SrPtSb [P6̄m2, #187] by GGA-PBEsol (remark: without dispersion, so weakly bound layers or chains may lie too far apart) -> unit-cell parameter a 4.509 Å, lattice parameter c 4.459 Å; vs experiment: a = 4.504, c = 4.507 Å (ordered AlB2 type)
Mg-substituted wurtzite ZnO (25% of all cation sites) with neighboring c-plane cation layers filled one by one, unstrained Zn₃₆Mg₁₂O₄₈ supercell by GGA-PBEsol (remark: not checked against measurements) -> a lattice parameter 3.245 Å, lattice constant c 5.173 Å